Calculated properties

## orthorhombic barium orthosilicate(100), top layer Ba, then 3 O, Si and BaO
r2SCAN results
filled surface states above valence top: 0.68 eV
empty surface states below conduction bottom: 1.24 eV
tensile surface stress averaged over directions: 0.4 N/m

## CaLa2Se4 in I-42d, (101) surface, ending in half a plane of La over Se and Ca, from the bulk band edges
r²SCAN+rVV10 results
ionization energy: 4.38 eV

## Ag2Al2SeS3 in C2, Se on Al's site
r²SCAN with HSE06 band edges results
transition level above valence band (+1/0): 0.94 eV
transition level below conduction band (+1/0): 1.98 eV
transition level above valence band (0/-1): 1.40 eV
transition level below conduction band (0/-1): 1.52 eV
transition level above valence band (-1/-2): 2.67 eV
transition level below conduction band (-1/-2): 0.25 eV

## CuMgVO4 in Cmcm, #63, fluorine substitutional on oxygen (F_O), Wyckoff site 8g, x = 0.25, y = 0.02, z = 0.25, growth conditions minimizing the defect's E_form
r²SCAN with HSE06 band edges results
remark: further charges may be stable
formation energy with Fermi level at valence band top (charge +1): 0.18 eV
formation energy with Fermi level at valence band top (charge 0): 1.62 eV
formation energy with Fermi level at valence band top (charge -1): 5.13 eV

## V7Al45(001) in C2/m, #12, top layer Al, then VAl6
r2SCAN results
work function: 4.45 eV

## Rb2Pd3Se4 in Fddd, #70, hydrogen in an interstitial position (H_i)
r²SCAN+rVV10 with HSE06 band edges results
transition level above valence band (+1/0): 0.90 eV
transition level below conduction band (+1/0): 0.73 eV

## Cu2MgSiS4(110) in Pmn21, #31, top layer MgS, then CuS
r2SCAN results
surface energy: 0.39 J/m²

## Pt2CrSe6 in C2/m
r²SCAN+rVV10 results
magnetic moment: 0.29 μB per atom

## EuAgP(10-12) in P63/mmc, #194, top layer AgP, then 2 Eu
r2SCAN results
outer atoms move out from slab middle (Ag): -0.08 Å
outer atoms move out from slab middle (P): -0.30 Å

## magnesium diselenite (MgSe2O5) in Pbcn, #60, hydrogen in an interstitial position (H_i)
r²SCAN with HSE06 band edges results
transition level above valence band (+1/0): 2.29 eV
transition level below conduction band (+1/0): 2.10 eV

## CsAgBr2(001) in Cmcm, #63, top layer CsAgBr2, then CsAgBr2
r²SCAN+rVV10 results
outer atoms move out from slab middle (Cs): -0.14 Å
outer atoms move out from slab middle (Ag): -0.11 Å

## HgCdTeSe(0001) in R3m, #160, top layer half a layer of Hg, then Te
r²SCAN+rVV10 results
work function: 5.48 eV

## PZT 50/50 (Pb2ZrTiO6) in P4mm, #99, hydrogen in an interstitial position (H_i)
r²SCAN with HSE06 band edges results
transition level above valence band (+1/0): 2.85 eV
transition level below conduction band (+1/0): 0.63 eV

## Sr3Pt4Al4(211) in I-43m, #217, top layer 2 Al, then Sr2Al and, on the other side, top layer SrPtAl, then Pt
r2SCAN results
mean surface energy: 1.14 J/m²
mean tensile surface stress averaged over directions: 0.4 N/m

## Cu2SiTe3(021) in Cc, #9, top layer Te, then Cu, Te and Si
r²SCAN+rVV10 results
work function: 4.39 eV

## Sr6Sc2Al4O15 in C2, #5, hydrogen in an interstitial position (H_i)
r²SCAN with HSE06 band edges results
transition level above valence band (+1/-1): 3.54 eV
transition level below conduction band (+1/-1): 2.23 eV